Simulation summary

According to r2SCAN, vacancy-assisted Pt migration in cubic zirconium carbide ZrC in Fm-3m (Zr-site substitutional–vacancy pair, vacancy also on the Zr site) has a q_Bader(Pt) at the transition state of -0.08 e, a m_Pt at the TS of 0 μ_B, a defect relaxation volume in the saddle-point configuration of 0.9 Å3 and a shortest Pt-C interatomic distance at the saddle point of 2.19 Å.

At the r2SCAN level, one added atom of platinum in hexagonal vanadium nitride VN in P-6m2 (on a V site, having kicked out the V atom) shows a Bader charge on Pt of 0.08 e, a magnetic moment on the Pt atom of 0 μ_B, a relaxation volume of 24.7 Å3, a d_min(Pt-N) of 1.98 Å and a d_min(Pt-V) of 2.19 Å.

According to r2SCAN, substitutional Pt on the W site in amorphous W2C (mean value over the sites sampled) (remark: a learned potential made the glass) has a Bader charge on the Pt atom of -0.69 e, a Bader volume of Pt of 17.6 Å3, a magnetic moment on Pt of 0 μ_B and a distance between Pt and the closest atom of 2.22 Å.

At the r²SCAN on r²SCAN+rVV10 geometries level, a surface Pt atom (bonded to 9 Pt, and to S of the adsorbate; 0.1 Å above the adsorbate-free surface's top heavy atom) beside intact adsorbed EtSH on adsorbate-free Pt (111) facet (0.94 nm⁻² coverage) shows a Q_Bader of Pt (ground state) of 0.00 e and a Bader charge on core-ionised Pt, counting the hole's positive charge of 0.04 e.